First-principles data

We ran r²SCAN+rVV10 with PBEsol's Born charges and ε∞ on Mg/W-substituted BaZrO3 in the perovskite structure (1 Zr-site Mg and 1 Zr-site W per 8 f.u.) (lowest-energy configuration located, stress-free, space-group symmetry C2/m, a_pc ≤ b_pc ≤ c_pc, clamped single domain at 0 K) (remark: this method missed its lab check; its symmetry isn't settled) and found that its smallest principal static dielectric constant ε_s,min is 44.0, its principal static dielectric constant ε_2 (ε_1 ≤ ε_2 ≤ ε_3) is 106 and its largest principal component of the total (electronic + ionic) static dielectric tensor is 111. We ran transition-state theory on PBEsol with r²SCAN+rVV10's prefactor on an individual Zr atom on the (110) surface of Cu (remark: the same calculation in r2SCAN+rVV10 missed its lab check on barriers; the adatom is metastable, as it's lower once it enters or rearranges the surface; the prefactor is assumed, and may be tenfold off; only a scale, as the barrier is under 3 kT) and found that its single-path rate of place exchange between adatom and surface atom at 25 °C is 4.6e+11 s⁻¹, its single-path rate of place exchange between adatom and surface atom at 100 °C is 6e+11 s⁻¹, its single-path rate of place exchange between adatom and surface atom at 250 °C is 8.2e+11 s⁻¹ and its single-path rate of place exchange between adatom and surface atom at 400 °C is 9.7e+11 s⁻¹. When Pd on Ge's site in rutile GeO2 (P42/mnm) (net spin 0 μB at charge 0 and 1 μB at charge -1) is calculated with DD-r²SCAN (remark: such values missed their lab check), the emission FWHM at 0 K for hole capture in charge state -1 is 0.65 eV. We ran DD-RSH-CAM on substitutional Ti on the B site in zincblende BP (F-43m) and found that its nearest-neighbour Ti–P distance, charge state -1 is 2.24 Å and its Ti off-site displacement, q = -1 is 1.48 Å. When F_O in amorphous In-Ga-Zn-O (In:Ga:Zn = 2:1:1) (on a host O site, original nearest neighbours Zn (1.91 Å), Zn (1.95 Å), In (2.18 Å) and In (2.28 Å)) is calculated with DD-PBE0 (remark: a learned potential made the glass; not checked against measurements; one site in one model), the Fermi level, counted upwards from the conduction band minimum, at which the ion takes two electrons and parts into a neutral O vacancy and a distant ion (charge +1) is 0.48 eV. When a Cl atom (bonded to Ti of the surface) of the adsorbed product of the step TiCl4 → TiCl3* + Cl* on bare (100) face of TiN (surface concentration Γ = 0.86 nm⁻²) is calculated with PBEsol ΔSCF on r²SCAN+rVV10 geometries (remark: not checked against measurements; not fully relaxed in its magnetic state; the product may have lower forms), the Cl 2p3/2 binding energy shift relative to Cl bonded to Ti in gas-phase TiCl4 (work function of the adsorbate-free surface added) is -5.12 eV. We ran GGA-PBEsol on the band of the symmetric stretch of H bonded to Mo and Si (mixed with the antisymmetric stretch of H bonded to Mo and Si; 2 modes per cell) at the reacting site before the step Cl* + SiH3* → SiH3Cl (earlier: SiH3Cl dissociates at its bond to Cl) on clean (110) surface of molybdenum (lateral cell size 1.1 nm²) (remark: not checked against measurements) and found that its absolute IR intensity A per cell (E-field perpendicular to the surface) is 14 km/mol. When a-In-Zn-O (In:Zn = 5:1) containing an H_i defect (174-atom cell, configuration 5) is calculated with HISS + transition-state theory with r²SCAN prefactors (remark: a learned potential made the glass; the activation energy is too high, to judge by measurements), the log₁₀(D₀ / cm² s⁻¹) for charge state +1, 100–400 °C is -0.4. When a Zn atom (bonded to 4 O; 3.10 Å from the defect) at interstitial H (charge -1; as H on metal; nearest metals Zn at 1.6 Å, Zn at 1.8 Å, Ga at 2.5 Å, Zn at 3.1 Å and In at 3.2 Å) in amorphous oxide with a metal composition of In:Ga:Zn = 1:3:6 is calculated with r²SCAN (remark: such values missed their lab check; a learned potential made the glass; usually not the lowest form at this charge), the ⁶⁷Zn NQCC (C_Q) is 16.3 MHz and the quadrupolar asymmetry parameter η_Q is 0.17. We ran HSE on the C-vacancy pair (C_N–V_O) in N2 O1 Si2 (Cmc21) (charge-state-specific ground-state geometry) (remark: not checked against measurements) and found that its ΔE^f (q = -1, E_F = E_v, hydrostatic, ΔV/V_0 = -1.5%) is -13 meV, its ΔE^f (q = -1, E_F = E_v, hydrostatic, ΔV/V_0 = +1.5%) is 19 meV, its ΔE_form (-2% biaxial strain, (001) plane, q = -1, E_F at VBM) is -221 meV, its ΔE_form (+2% biaxial strain, (001) plane, q = -1, E_F at VBM) is 213 meV, its ΔE_f (q = -1, E_F = E_VBM) at -1% strain under uniaxial stress along [100] is -135 meV and its ΔE_f (q = -1, E_F = E_VBM) at +1% strain under uniaxial stress along [100] is 120 meV. When the C-Nb pair (C_O–Nb_Hf) in m-HfO2 (charge -2, spin 1/2, on the O site with 4 Hf at a mean 2.20 Å, about C1 symmetry, nucleus: Hf with 6 O at 2.08 to 2.29 Å and 1 C at 2.17 Å, 3.88 Å from the atom with the most spin) is calculated with HSE, the ∫(ρ↑ − ρ↓) dV over the atom's Voronoi cell is 0.014 electrons and the d contribution to the site's PAW-sphere spin magnetisation is 0.013 electrons. We ran TASK on r²SCAN+rVV10 geometries on an orthorhombic (Pca2_1) Hf0.5Zr0.5O2(001) ferroelectric capacitor with W(110) electrodes at zero bias (8 cation planes thick, ordered alloy, bcc W strained to fit the film, abrupt single-domain model, polarization relative to cubic fluorite, Ti replacing the metal in the top electrode's first plane) (remark: not checked against measurements; a band edge is near the Fermi level in r2SCAN+rVV10, so carriers may spill into the film; electrons in the film probably pin an interface's barrier; such voltages were far off in lab checks, mostly with the wrong sign) and found that its built-in voltage V_bi (top minus bottom electron barrier, D = 0) is -1.20 V. When Zr on Al's site near the interface of amorphous ZrO2 on amorphous Al2O3 (1.0 Å into the amorphous Al2O3 from interface 1, at a site bonded to 5 O) is calculated with TASK (remark: one site in one model; not converged with the cell's size; the same calculation in HSE06 missed its lab check), the U_eff (q = 0) is -0.15 eV. When the conversion of adsorbed Ir(acac)3 into adsorbed Ir(acac)2 plus adsorbed acac on Ir(211) covered beforehand with 1.1 acac per nm² (1.82 nm² cell, acac: acetylacetonate) is calculated with RPBE//rev-vdW-DF2 (remark: any barrier to entering the layer is left out; DFT didn't follow the whole path), the E_TS − E(gas-phase reactant) is 2.30 eV. When decomposition of RuF5* to RuF4* + F* on Ru/Si-terminated RuSi(110) in the CsCl structure type, preloaded with 4.1 I/nm² (simulation cell of 0.97 nm² in the surface plane) is calculated with r²SCAN+rVV10//rev-vdW-DF2 (remark: the same calculation in rev-vdW-DF2 missed its lab check on clean surfaces' barriers; the surface itself rearranges; an adsorbed state may be short-lived; it may split as it lands; the layer rearranges into a higher form than its reference, and a lower one may exist; no saddle, as the path falls straight to the products), the activation energy along the proposed path, from the adsorbed reactant is 0.09 eV. We ran r²SCAN+rVV10 on MoSSe bilayer undergoing AbA BcB → AbA CaC interlayer sliding, layers Se-Mo-S (lower) and S-Mo-Se (upper) counted from the bottom (layers pressed together at 8 GPa, registry given from bottom to top, anions as capital letters) (remark: this method missed its lab check) and found that its domain wall (DW) width (shear type, Frenkel-Kontorova estimate) is 2.08 nm. When C on Si's site near the interface of Al2O3 on 4H-SiC(0001) (1.0 Å into the 4H-SiC from interface 1, the Si face, (0001), of 4H-SiC against Al2O3, at a site bonded to 3 C + 1 O) is calculated with HSE (remark: one site in one model), the net spin moment of the cell at charge -1 is 1 μ_B, the shortest interatomic distance from the C atom to a bonded neighbor, C, charge state -1 is 1.559 Å, the IAO-based partial atomic charge on C at total charge -1 is 0.03 e and the max. Hirshfeld spin per atom (C, q = -1) is 0.53 μ_B. We ran harmonic transition-state theory on optB88-vdW//rev-vdW-DF2 on the reaction SiH3N(C(CH3)(NCH(CH3)2))(CH(CH3)2)* → SiH2N(C(CH3)(NCH(CH3)2))(CH(CH3)2)* + H* on Co(0001) (remark: the same calculation in rev-vdW-DF2 missed its lab check on barriers; the path may rise further; it probably has a faster way to split; only an estimate, as no saddle converged; further bonds break past the saddle) and found that its log10(k_rev/s⁻¹) at 300 °C, per site at unit coverages is -6.3 and its log10 of the reactive uptake coefficient per gas-surface collision at T = 300 °C is -1.2. We ran binary-encounter-Bethe (BEB) theory on G0W0 levels//ωB97X-D3(BJ) on gaseous Ta(CF3)Cl4 (name: tetrachloro(trifluoromethyl)tantalum) (remark: not checked against measurements) and found that its total electron-impact ionization cross section at 12 eV is 0.0647 Å², its total electron-impact ionization cross section at 15 eV is 1.83 Å², its total electron-impact ionization cross section at 20 eV is 6.53 Å², its total electron-impact ionization cross section at 30 eV is 13.6 Å², its total electron-impact ionization cross section at 50 eV is 19.8 Å² and its total electron-impact ionization cross section at 70 eV is 21.6 Å². When substitutional Cr on the Ti site in tetragonal SrTiO3 (I4/mcm) (charge -1, spin 3/2, about C1 symmetry, nucleus: Ti with 6 O at 1.86 to 2.05 Å, 3.84 Å from the atom with the most spin, mean of 3 alike) is calculated with r²SCAN on HSE06 geometries (remark: some of the distortion may be the host's own; its structure isn't quite that of the measured centre), the ∫(ρ↑ − ρ↓) dV over the atom's Voronoi cell is 0.020 electrons. When one N atom on a free-standing h-BN sheet one atomic layer thick with a hole made by removing one six-membered ring, its 6 edge atoms each bearing a single H is calculated with HSE06-D3(BJ) on r²SCAN+rVV10 geometries (remark: r2SCAN+rVV10 missed the one such barrier measured; the atom probably desorbs more easily than it passes; assumes that the spin changes freely; changing places with one of the sheet's atoms may be far easier; a lower state that displaces an atom of the sheet isn't counted; partly strain, at r2SCAN+rVV10's lattice constant), the crossing barrier through the membrane from the deepest minimum is 1.46 eV. We ran r²SCAN + T-matrix and Boltzmann transport on the F interstitial in 4H-SiC (P63mc) (4H, q = +1, n_def = 1×10²⁰ cm⁻³, without phonon-carrier scattering, isotropic average) (remark: this method missed its lab check on dopants that give free carriers; the defect's scattering is probably a little low; rough, as an atom is too loosely held to be harmonic) and found that its loss of lattice thermal conductivity (LTC) at 300 K is 42 % and its defect-induced thermal resistivity at 300 K is 1.7 m K/kW. We ran G0W0@ωB97X-D3(BJ)//ωB97X-D3(BJ) on gaseous LaCl2(NHtBu) (name: (tert-butylamido)dichlorolanthanum) (remark: not checked against measurements) and found that its E_B of occupied level 7 (numbered from the HOMO, degenerate levels grouped) is 11.6 eV, its E_B of occupied level 8 (numbered from the HOMO, degenerate levels grouped) is 12.4 eV, its E_B of occupied level 9 (numbered from the HOMO, degenerate levels grouped) is 13.5 eV, its E_B of occupied level 10 (numbered from the HOMO, degenerate levels grouped) is 13.6 eV, its E_B of occupied level 11 (numbered from the HOMO, degenerate levels grouped) is 14.3 eV and its E_B of occupied level 12 (numbered from the HOMO, degenerate levels grouped) is 15.6 eV. We ran PBE0-D3(BJ)/SMD//B3LYP-D4 on H3PO4-assisted hydrolysis of the Si–N bond in the silicon nitride cluster model Si(OH)3-NHSiF3 in aqueous solution (plus 3 explicit H2O, etchant conc. 1 M, proceeding associatively) (remark: this method missed its lab check; ωB97M-V's Si-N barriers are far below those from measured etch rates) and found that its ΔG‡(25 °C, largest rise from reactants or any earlier minimum) is 71.5 kJ mol⁻¹ and its common logarithm of the transition-state theory (TST) rate per bond per second in 1 molar etchant at 25 °C is 0.3. We ran r²SCAN on an isolated 3.03 nm thick (10-10) slab of C1 W1 (P-6m2) (thickness: 24 atomic layers, faces: nonequivalent, top termination: C, T: 300 K, current direction: [0001], projection: atomic spheres) (remark: magnetic here, unlike the bulk, perhaps spuriously; functionals differ widely on its moments; another spin state competes) and found that its surface-state fraction G_SS/G of the ballistic conductance (states over 75% localised within 5 Å of the surface) is 50 %. When O3(ads) → O2(ads) + O(ads) on MeCp-covered Rh(211) (1.7 MeCp/nm²) (simulation cell of 1.78 nm² in the surface plane) is calculated with harmonic transition-state theory on rev-vdW-DF2 (remark: this method missed its lab check on clean surfaces' barriers; an adsorbed state may be short-lived; it may split as it lands; the layer has a lower arrangement that the search missed; no saddle was found on the path), the decadic logarithm of the forward rate coefficient in s⁻¹ at 200 °C is 12.0, the decadic logarithm of the forward rate coefficient in s⁻¹ at 300 °C is 12.3 and the decadic logarithm of the forward rate coefficient in s⁻¹ at 400 °C is 12.5. When a Si dangling bond (backed by two Si and one O) with added Cl near the interface of HfSiO4 on Si(001) (0.6 Å into the Si from interface 2, the lower (001) face of Si against HfSiO4) is calculated with r²SCAN (remark: one site in one model; shallow levels aren't counted; a lower structure may be missing), the q for all E_F within the Si band gap is 0.00 e. When an H atom (neighbours In at 1.73 Å (which has 4 O), In at 2.01 Å (5 O); nearest O at 2.28 and 2.46 Å) at interstitial H (charge -1; as H on metal; nearest metals In at 1.7 Å, In at 2.0 Å, In at 3.0 Å, In at 3.3 Å and In at 3.4 Å) in amorphous In-Ga-O with In:Ga = 3:1 is calculated with HSE06 on r²SCAN geometries (remark: such values missed their lab check, which had only other elements; a learned potential made the glass; usually not the lowest form at this charge), the ²H NMR quadrupolar coupling parameter C_Q is 0.084 MHz and the quadrupolar asymmetry parameter η_Q is 0.05. When the Al-Sn pair (Al_C–Sn_C) in C (Fd-3m) (charge 0, spin 1/2, about Cs symmetry, nucleus: C with 4 C at 1.50 to 1.55 Å, 4.33 Å from the atom with the most spin, mean of 2 alike) is calculated with PBEsol on HSE06 geometries, the ¹³C Fermi contact term a is 16.6 MHz, the ¹³C anisotropic hyperfine parameter b (A∥ = a + 2b) is 1.57 MHz and the ∫(ρ↑ − ρ↓) dV over the atom's Voronoi cell is 0.016 electrons. When a B atom (in B2H6; bonded to 4 H) of reacted B2H6 (rearranged) on bare (100) face of MgO (surface concentration Γ = 0.71 nm⁻²) is calculated with r²SCAN ΔSCF on r²SCAN+rVV10 geometries (remark: its lab check passed, but had no case like this; other products may be lower), the B 1s BE (vs. E_vac of the adsorbate-free surface, one-point calibration to experiment) is 193.08 eV. When the reaction O-SiHMe(OEt)* + O3 → O-SiH(OEt)(OOOMe)* (oxidant's insertion; following O-H* + SiHMe(OEt)2 → O-SiHMe(OEt)* + EtOH; the grafted Si is bonded to one O of the surface) on α-cristobalite SiO2(101) with single silanols (one OH per surface Si) at 4.9 per nm² (1.63 nm² slab cell) is calculated with transition-state theory on rev-vdW-DF2//r²SCAN+rVV10 (remark: not checked against measurements; a lower path may exist; one determinant describes ozone poorly), the log10 k_ads→TS (k in s⁻¹) at 300 °C is 4.3 and the log10 k_ads→TS (k in s⁻¹) at 400 °C is 5.4. When CH3N(CH3)CH2C(CH3)O adsorbed on the Al-terminated Ni2Al3(10-11) surface is calculated with rev-vdW-DF2 (remark: this method missed its lab check), the binding energy to the surface (negative if bound) is -3.17 eV and the formation energy w.r.t. CH4(g) + H2O(g) + NH3(g) + H2(g) is 2.25 eV.